Computed values

LiPtAsS2 (space group P21); r2SCAN meta-GGA; electron density-of-states effective mass: 1.43 m₀; valence-band DOS effective mass: 3.54 m₀; r2SCAN-calculated average mh*: 0.96 m₀; minimum CB to CB+1 separation ΔE_min around the CBM: 0.83 eV; electron effective mass in the lightest direction: 0.41 m₀; electron effective mass in the heaviest direction: 0.87 m₀
LiPd2Al(100) surface (space group I4/mmm); r²SCAN+rVV10; surface energy: 1.63 J m-2
Rb3MnRh2Sn4O14 (space group P-1); r2SCAN meta-GGA; theoretical density: 5.05 g/cm³; formation energy ΔEcp relative to the most competing phases: 22 meV/atom; cohesion energy: 4.58 eV atom⁻¹
FeCo4Al3 (space group Im-3m), elements: metals; r2SCAN meta-GGA; minimum site-exchange energy of two unlike atoms: 0.07 eV
Zr15Ni16Sn14Sb2 (space group Cm); r2SCAN meta-GGA; G: 66 GPa; modulus of elasticity: 168 GPa
α-AgSO4 (space group C2/c); HSE06 hybrid DFT; calculated smallest direct gap: 1.97 eV
Gd3Mg2Si3O11N (space group F222); HSE06 hybrid DFT; calculated smallest direct gap: 2.42 eV; calculated Eg^SOC: 2.26 eV
Zr2O3(OH)2 (space group P21/c); r²SCAN+rVV10; STH binding energy: 1.14 eV; position of the hole polaron level relative to the valence band edge: 2.76 eV; O-centered hole polaron level depth: 2.76 eV